- orthorhombic scandium disilicide (space group Cmcm): HSEsol calculated band-gap energy 0.00 eV
- tetragonal Rh4CoCr2V (space group I4/mmm), at 6 GPa: r²SCAN (remark: doubtful) electronic DOS in a window of about ±0.2 eV centered on the Fermi energy 1.026 states/eV per atom, spin polarization near the Fermi level 4.26 %, maximum spin magnetic moment on a single atom 2.525 Bohr magnetons